Simulation summary

[ωB97M-V//r²SCAN+rVV10] otherwise H-covered 4H-SiC(0001) with bilayer steps, reaction CH3* + H* → CH4(g) (recombinative desorption) at two neighbouring atoms of a step's edge (C-CH3 and C-H), 2.62 nm² cell (remark: r2SCAN+rVV10 missed its lab check on barriers; a higher saddle may lie on the way; a spin crossing wasn't calculated; the saddle covers only part of the step): E_a = 4.08 eV
[HSE06-D3(BJ)//r²SCAN+rVV10] H-terminated Si(100)-(2×1), one H per surface dimer atom, reaction Si-H* + MoOF4 → Si-F* + MoHOF3, surface cell area 1.18 nm² (remark: r2SCAN+rVV10 missed its lab check on barriers; an electron probably moves on adsorption): barrier height measured from the adsorbed state = 1.05 eV
[r²SCAN+rVV10] bare Cu(111), reaction SiMe2(nOct)(NMe2) → C12H28NSi* + H* (by C-H scission; SiMe2(nOct)(NMe2) = (dimethylamino)dimethyl(octyl)silane), 1.48 nm² cell (remark: this method missed its lab check on barriers; crowded by its periodic images): barrier height measured from the adsorbed state = 1.18 eV, E_TS relative to the separated reactants = -0.64 eV
[rev-vdW-DF2//r²SCAN+rVV10] otherwise clean Si(001)-2×1, with its top layer of Ge, reaction SiHCl* → Si* + HCl(g) (elimination from an adsorbed fragment; the group's Cl leaves with one of its own H atoms) bridging the two atoms of one dimer (Ge and Ge), 2.36 nm² cell (remark: not checked against measurements): E_a = 2.05 eV, reverse reaction barrier measured from an intermediate = 0.60 eV, overall reaction barrier, maximum energy rise from any state to a subsequent state, including product desorption = 2.05 eV
[r²SCAN+rVV10] otherwise clean GaAs(110), reaction Ga(CH3)2* → GaCH3* + CH3* (decomposition of an adsorbed fragment; the group's CH3 moves to a surface Ga atom that is bonded to its site, and its Ga atom bonds to a surface As atom that is two bonds from its site) at two bonded surface atoms (Ga-CH3 and As-Ga(CH3)2), 1.35 nm² cell (remark: this method missed its lab check on barriers; a lower path may exist): E_a = 0.66 eV, reverse barrier height E_b,rev = 0.40 eV
[r²SCAN+rVV10] hydroxylated α-cristobalite SiO2(101) with 4.9 single silanols per nm², reaction O-SiH3* + H2O2 → O-SiH2(OH)* + H2O (oxidant's insertion; following O-H* + SiH3(NiPr2) → O-SiH3* + HNiPr2; the grafted Si is bonded to one O of the surface), 1.63 nm² supercell (remark: not checked against measurements): energy barrier measured from an intermediate = 1.44 eV, E_TS relative to separated reactants = -0.03 eV, reverse reaction barrier measured from an intermediate = 5.51 eV
[RPBE//r²SCAN+rVV10] hydroxylated monoclinic ZrO2(-111), with 4.5 bridging OH per nm², reaction O-H* + SiMe3(NMe2) → O-SiMe3* + HNMe2 (first ligand exchange), 1.33 nm² cell (remark: r2SCAN+rVV10 missed its lab check on barriers): ΔE‡ (from the adsorbed state) = 1.11 eV, E_TS relative to separated reactants = 1.31 eV, E_b,rev referenced to the adsorbed products = 1.37 eV, overall reaction barrier, maximum energy rise from any state to a subsequent state, including product desorption = 1.45 eV
[ωB97M-V//r²SCAN+rVV10] clean mixed-dimer InP(001)-(2×4) surface, reaction Al(CH3)3(g) → Al(CH3)2* + CH3* (dissociative adsorption; Al(CH3)2 goes to the P atom and CH3 to the In atom) at the two atoms of one dimer (bare In and bare P), 2.77 nm² supercell (remark: r2SCAN+rVV10 missed its lab check on barriers): ΔE‡ (from the adsorbed state) = 0.03 eV, E_TS relative to separated reactants = -1.12 eV, reverse barrier height E_b,rev = 0.00 eV
[r²SCAN+rVV10] clean (110) surface of molybdenum, reaction Ta(NMe2)5 → TaC8H23N4* + C2H6N* + H* (in which further bonds part too; Ta(NMe2)5 = pentakis(dimethylamido)tantalum), surface cell area 1.12 nm² (remark: this method missed its lab check on barriers; a lower path may exist; other bonds change too; the adsorbed molecule has a nearly broken bond): barrier height measured from the adsorbed state = 0.30 eV
[r²SCAN+rVV10] OH-terminated a-HfO2, 6.7 OH/nm², etch step *Hf + *OH + HBr(g) → *Hf-Br + H2O(g) (HBr turning OH into H2O), 1.19 nm² supercell (remark: not checked against measurements; no saddle was found; one patch of a glass that a learned potential made; the barrier from the intact adsorbed state is unknown): energy barrier from the start of the reaction path = 0.00 eV, overall activation energy with desorption included, taken as the largest climb from any state to a later one = 0.66 eV
[optB88-vdW//r²SCAN+rVV10] amorphous Al2O3 film surface with an areal OH density of 7.2/nm², reaction acetone → C3H5O* + H* (as an enolate), surface cell area 1.11 nm² (remark: r2SCAN+rVV10 missed its lab check on barriers; a lower path may exist; includes a surface proton's move; one patch of a glass that a learned potential made; other bonds change too; the slab has a lower form): barrier height measured from the adsorbed state = 1.13 eV
[rev-vdW-DF2//r²SCAN+rVV10] Mo native oxide, modeled as a-MoO3 with 4.1 OH/nm², reaction Ru(tmm)(CO)3 → Ru(tmm)(CO)2* + CO (Ru(tmm)(CO)3 = tricarbonyl(trimethylenemethane)ruthenium) at a full inhibitor layer of (dimethylamino)trimethylsilane (bound by SiMe3(NMe2) + H* → SiC3H9* + C2H7N; 2.7 per nm²), less one molecule per cell,, surface cell area 1.46 nm² (remark: not checked against measurements; a structure isn't fully relaxed; from a constrained structure, not a true saddle; one patch of a glass that a learned potential made): barrier height measured from the adsorbed state = 1.90 eV
[optB88-vdW//r²SCAN+rVV10] clean (0001) surface of ruthenium, reaction AcOH → C2H3O2* + H* (by C-H scission; AcOH = acetic acid), surface cell area 1.01 nm² (remark: r2SCAN+rVV10 missed its lab check on barriers): barrier height measured from the adsorbed state = 0.64 eV, E_TS relative to the separated reactants = -0.31 eV
[HSE06-D3(BJ)//r²SCAN+rVV10] H-covered In0.5Ga0.5P(001)-2×2, reaction In(CH3)3(g) + H* → In(CH3)2* + CH4(g) (exchange with a surface group; the molecule's C atom bonds to the surface group's H atom, and the rest of the molecule stays on the surface) at a surface P atom, one H per dimer, 1.28 nm² cell (remark: not checked against measurements; one random arrangement of the alloy): ΔE‡ (from the adsorbed state) = 0.86 eV, E_TS relative to separated reactants = -0.36 eV, E_b,rev referenced to the adsorbed products = 1.34 eV, overall reaction barrier, maximum energy rise from any state to a subsequent state, including product desorption = 0.86 eV
[HSE06-D3(BJ)//r²SCAN+rVV10 with a ωB97M-V cluster correction] H-covered Ge(110) with one adatom bound to each topmost Ge, etch step (*Ge)(*GeH)2GeH + H2O(g) → (*Ge)(*GeH)2Ge(OH) + H2(g) (H2O replacing H), cell area 1.36 nm² (remark: r2SCAN+rVV10 missed its lab check on barriers): barrier height ΔE‡ above the adsorbed pre-reaction complex = 1.99 eV, TS energy relative to isolated reactants = 1.87 eV, reverse activation barrier with respect to the adsorbed final state = 1.89 eV, effective barrier (largest energy rise from an earlier to a later state along the pathway, including desorption) = 1.99 eV
[r²SCAN+rVV10] β-Si3N4(0001) with 6.0 NH2 and 6.0 NH per nm², etch step (*N)2(*NH)Si(OH) + HCOOH(g) → (*N)(*NH)Si(OCHO)(OH) + *NH (HCOOH breaking the Si-N back bond (to *N)), 1.50 nm² cell (remark: this method missed its lab check on barriers; a higher saddle may lie on the way): barrier height ΔE‡ above the adsorbed pre-reaction complex = 1.83 eV, TS energy relative to isolated reactants = 1.08 eV, energy barrier for the reverse reaction, starting from an intermediate = 0.15 eV, overall E_a (max. rise from any state to a later state) = 1.83 eV
[RPBE//r²SCAN+rVV10] bare W(110), reaction BCl3 → BCl2* + Cl* (dissociative adsorption), 1.13 nm² cell (remark: r2SCAN+rVV10 missed its lab check on barriers): ΔE‡ (from the adsorbed state) = 0.14 eV, E_TS relative to separated reactants = -0.71 eV, reverse barrier height E_b,rev = 0.89 eV
[rev-vdW-DF2//r²SCAN+rVV10] bare (100) face of TiN, reaction [CO2]H* + RuO4 → [CO2]ORuO2(OH)* at a full inhibitor layer of HCOOH (bound by HCOOH → CHO2* + ½ H2; 5.6 per nm²), surface cell area 1.78 nm² (remark: not checked against measurements; its electronic state is in doubt; the adsorbed precursor is ionized, so this holds only at about one per cell): barrier height measured from the adsorbed state = 0.63 eV
[optB88-vdW//r²SCAN+rVV10] amorphous Si2N2O surface terminated with 1.7 NH2, 3.4 OH and 3.4 NH groups per nm², reaction O-H* + SiCl4 → O-SiCl3* + HCl, surface cell area 1.18 nm² (remark: r2SCAN+rVV10 missed its lab check on barriers; its edge-sharing tetrahedra may be unusually reactive; one patch of a glass that a learned potential made; the slab has a lower form): barrier height measured from the adsorbed state = 0.53 eV, E_TS relative to the separated reactants = -0.03 eV